Calculated properties

According to transition-state theory on HSE06-D3(BJ)//r2SCAN+rVV10 with a CCSD(T) cluster correction, the reaction O-SiH2(NEt2)* + H2O2 → O-SiH2(OOH)* + HNEt2 (co-reactant's ligand exchange; following O-H* + SiH2(NEt2)2 → O-SiH2(NEt2)* + HNEt2; the grafted Si is bonded to one O of the surface) on α-cristobalite SiO₂(101) at a hydroxyl coverage of 4.9 nm⁻² (one OH per silanol Si) (simulation cell of area 1.63 nm²) (remark: r2SCAN+rVV10 missed its lab check on barriers; other bonds change too) has a log10 of the rate constant of crossing the barrier in s⁻¹ (from the adsorbed state, 300 °C) of 8.8 and a log10 of the rate constant of crossing the barrier in s⁻¹ (from the adsorbed state, 400 °C) of 9.3.